Simulation summary

Formula, Space group, Case, Functional, Remark, Result
RuIrO₄, #31, (001)-plane biaxial strain: +2.4%, LDA, "doubtful: the average over energy may be far from the value at the Fermi level itself, and can even change the other way", DOS near E_F (about ±0.4 eV) 0.537 states/eV per atom
Ta₂Nb₂SiC₂, #160, "R3m site ordering, fraction of unlike pairs = 21%", r2SCAN, -, DOS near E_F (about ±0.4 eV) 0.561 states/eV per atom; relative energy vs. the R3m ordering with 43% heteroatomic pairs -20.17 meV/atom
TiMnCo4Si2, P4/nmm, -, AM05, -, DOS near E_F (about ±0.4 eV) 0.585 states/eV per atom; DOS spin polarization near E_F 5.49 %; maximum local spin moment 3.039 μB
FePt2, I41/amd, spins ferromagnetic, HSE06, -, DOS near E_F (about ±0.4 eV) 0.388 states/eV per atom; DOS spin polarization near E_F -29.28 %; maximum local spin moment 3.626 μB